Calculated properties

Sc2Se2Te, sheet, +2.4% biaxial strain in its plane; MACE-MPA-0+D3(BJ) (machine-learned potential); strain energy E_s: 9.176 meV per atom; mean normal membrane stress (tension positive): 2.172 N/m